Simulation summary

Within r2SCAN meta-GGA, LiAlW2O8 [No. 164] (remark: doubtful) is found to have an electron effective mass m* of 2.99 m_0.
NaO2I [No. 15] was studied in DFT (PBEsol) (remark: doubtful), where its static dielectric constant κ equals 9.